DFT results

r2SCAN+rVV10 run on tetragonal In2Se2Te (No. 109) finished: average on-site force constant of In = 137 N/m, average on-site force constant of Te = 84 N/m, average on-site force constant of Se = 118 N/m